Simulation summary

EV93 predicts that Mo2N4TiV(11-20) in P3m1, trigonal (slab thickness = 4.2 Å) has an E_vac − EF of 3.22 eV.

PBEsol gives Si-site Re (ReSi) in HfO4Si in I4_1/amd, tetragonal (25% Re doping) (remark: doubtful) a maximum spin magnetic moment on a single atom of 1.285 μ_B.

optB88-vdW gives Pd9TaY2 in P4/mmm, tetragonal a density of states within about 0.4 eV of the Fermi energy of 0.185 states/eV per atom.

r2SCAN gives AsBiSr3(100) in Pmmn, orthorhombic (slab thickness = 7.2 Å) a surface formation energy of 0.74 J/m^2.

vdW-DF3-opt1 gives a neutral N vacancy (VN) (site 3 of 3) in AsGa4N3 in Pm, monoclinic (supercell size: 32 atoms, reference: pure elements) (remark: doubtful: it includes the strain energy of another functional's geometry) an energy of formation of 1.79 eV.

r2SCAN+rVV10 predicts that neutral antisite Pd on the Fe sublattice (PdFe) (next to 3 Fe, 8 Ni and 1 Pd) in Fe4Ni7Pd in P-1, triclinic (supercell size: 24 atoms, reference: pure elements) (remark: doubtful: it includes the strain energy of another functional's geometry) has an energy of formation of 0.05 eV.

HSE06 predicts that B4CaV(11-20) in P6/mmm, hexagonal (slab thickness = 9.1 Å) (remark: doubtful: it includes the strain energy of another functional's geometry) has a surface formation energy of 1.97 J/m^2.

SevenNet-0 (machine-learned potential) gives FeGa4Rh5(110) in P4/mmm, tetragonal (slab thickness = 8.4 Å) a surface formation energy of 1.43 J/m^2.

r2SCAN gives In-site Al (AlIn) in Hf2InPd3 in P-3m1, trigonal (sublattice concentration 1/6) an a-axis lattice constant of 4.609 angstrom, a c of 11.54 angstrom, an average nearest-neighbor distance at the 14-coordinate dopant site of 2.951 angstrom and a change in cell volume per atom of -1.198 %.

PBEsol gives a neutral N vacancy (next to 1 Hf and 5 Ti) in HfTi4C2N3 in C2/m (30-atom cell, from the pure elements) an energy of formation of 2.91 eV.

r2SCAN predicts that a neutral In vacancy in InGa2AlAs4 in C2/m (32-atom cell) has a density of states within about 0.4 eV of the Fermi energy of 0.387 states/eV per atom.

HSE06 gives Si-site In (InSi) (4-fold site) in AlLa2Pt4Si3 in C222, orthorhombic (sublattice concentration 1/9) a density of states within about 0.4 eV of the Fermi energy of 0.412 states/eV per atom.

HISS predicts that the (101) surface of Pt4Pd5Ge4 in I4/m (11.1 Å film) has a density of states within about 0.2 eV of the Fermi energy of 0.278 states/eV per atom.

BEEF-vdW gives a neutral Zr self-interstitial (Zr_i) in Al3CuNiPdZr3 in P-6, hexagonal (supercell size: 27 atoms, reference: pure elements) (remark: doubtful: it includes the strain energy of another functional's geometry) an energy of formation of 5.18 eV.

LDA gives Pd-site Co (CoPd) (4-fold site) in Pd2Si in P31m, trigonal (sublattice concentration 1/18) a density of states within about 0.4 eV of the Fermi energy of 0.305 states/eV per atom.

HSE06 gives Ag2Al2O3S in C2, monoclinic an average electron effective mass of 0.30 m_e.